monoclinic Ca2LaBiO6 in No. 12 | MACE-MPA-0 (machine-learned potential) | bulk modulus 110 GPa
tetragonal CdInAlSe4 in No. 82 | PET-OMat-S (machine-learned potential) | bulk modulus 28 GPa
Li2TlAlSe4 in I-4 | PBEsol | bulk modulus 34 GPa
monoclinic Si2STe2Se in No. 8 | vdW-DF2 | bulk modulus 12 GPa
cubic Zr4Rh4As3P in No. 215 | PBEsol | bulk modulus 166 GPa
trigonal Li2HfI6 in No. 162 | PET-OMAD-S+D3(BJ) (machine-learned potential) | bulk modulus 20 GPa
cubic K2CdZnF6 in No. 225 | PBEsol | bulk modulus 71 GPa
trigonal Na2RhO2F in No. 164 | SOGGA11 | bulk modulus 86 GPa
orthorhombic Li3PSe4 (lithium tetraselenophosphate) in No. 31 | PET-MAD-S 1.6 (machine-learned potential) | bulk modulus 28 GPa
monoclinic TiSn3S6Se2 in No. 12 | PBEsol | bulk modulus 39 GPa
BaSr3Ag4P2As2 in Cm | PET-OMat-S (machine-learned potential) | bulk modulus 51 GPa
monoclinic Ag2Au2Al in No. 12 | PET-OMAD-S (machine-learned potential) | bulk modulus 124 GPa